## LiCdCl3 (space group Pm-3m)
DFT (PBEsol) results
theoretical smallest direct gap: 2.683 eV